r²SCAN run on NbWS2Te2, neutral S-on-Te antisite (next to 2 Nb and 1 W) in a sheet, 36-atom cell (remark: doubtful) finished: work function Φ = 5.1 eV
r2SCAN+SOC run on HfPtPdCu in I4̄m2, neutral Pd-on-Pt antisite defect (PdPt), 32 atoms/cell finished: D(E) averaged from about 0.4 eV below to about 0.4 eV above EF = 0.345 states/eV per atom
PET-OMat-S (machine-learned potential) run on ordered Ta₀.₇₅Nb₀.₂₅Au₂ in Immm finished: K0 = 182 GPa
HSE run on Cd4Zn2S5Te in P1 finished: calculated largest spacing between adjacent energy levels near the Fermi level = 1.238 eV, calculated highest occupied to lowest unoccupied eigenvalue gap = 1.238 eV
vdW-DF2 run on YAlSi₂ in P3̄m1 finished: D(E) averaged from about 0.2 eV below to about 0.2 eV above EF = 0.285 states/eV per atom
r²SCAN run on LaCoC in P2₁/c, (0 1 0) slab, t_film = 6.2 Å finished: average nearest-neighbor distance = 2.041 Å, film thickness t from the outermost nuclear positions = 5.101 Å, shortest interatomic contact = 1.730 Å
HSE run on HfTi2N3 in P-1, neutral Hf-on-Ti antisite (site 2 of 2), 24-atom cell finished: D(E) averaged from about 0.4 eV below to about 0.4 eV above EF = 0.324 states/eV per atom
GGA-PBEsol run on Hf₅ZrO₆ in P6̄ finished: volume = 12 Å3/atom
r²SCAN run on MnPt₇Si₂ in I4/mmm (remark: not the ground state) finished: calculated bandgap energy = 0.0 eV
HSE run on Hf₃InN in Cmcm finished: D(E) averaged from about 0.4 eV below to about 0.4 eV above EF = 0.377 states/eV per atom
HSE run on Bi5S7 in C2/m, neutral S vacancy (site 2 of 4), 36-atom cell finished: D(E) averaged from about 0.4 eV below to about 0.4 eV above EF = 0.092 states/eV per atom
r²SCAN run on BaPdP in P6₃/mmc finished: calculated bandgap energy = 0.0 eV